DFT results

Crystal & Symmetry & System & Theory & Computed VBM–CBM gap [eV] \\
\hline
TiSn$_{2}$Se$_{3}$Te$_{3}$ & Cm, No. 8 & - & HSE06 & 0.00 \\
AgPt$_{2}$Mg$_{4}$ & R$\bar{3}$m, No. 166 & under biaxial strain of -1.6% in the (0001) plane & HSE06 & 0.00 \\
Al$_{4}$NiRh$_{2}$ & R$\bar{3}$m, No. 166 & -4.5% biaxial strain parallel to (0001), zero out-of-plane strain & HSE06 & 0.00 \\
Li$_{2}$RbCsBr$_{4}$ & Imm2, No. 44 & +1.2% shear deformation between [100] and [010] & LDA & 3.94 \\
TaZrSr$_{2}$O$_{6}$ & Fm$\bar{3}$m, No. 225 & at the lattice parameters of Ba$_{2}$ZrTaO$_{6}$ & r²SCAN & 0.00 \\
B$_{6}$NP$_{5}$ & Pmm2, No. 25 & - & revM06 & 2.97 \\
ordered Mo$_{0.75}$W$_{0.25}$O$_{3}$ & Cm, No. 8 & under biaxial strain of +3% in the (001) plane & evGW@r2SCAN & 4.30 \\
CdLi$_{2}$SiTe$_{4}$ & I$\bar{4}$2m, No. 121 & [001] axis strained uniaxially by -2.25% & HSE06 & 2.08 \\